First-principles data

RbCrS₂ [R3m], -1% biaxial strain in the (10-10) plane
functional: revTPSS
total magnetic moment per atom: 0.75 μB/atom